Computed values

DFT (r2SCAN) run on GeS, neutral germanium vacancy in a sheet, 32-atom cell, S-rich finished: defect formation enthalpy ΔHf = 1.39 eV